DFT results

Within r2SCAN meta-GGA, orthorhombic LaAgAu<sub>2</sub> (space group Pmmn) is found to have an absorptive part of the interband relative permittivity at 3 eV of 6.1 and an absorptive part of the interband relative permittivity at 5 eV of 7.1.